La2In3 (P4/mbm) by r2SCAN -> energy of formation -0.65 eV/atom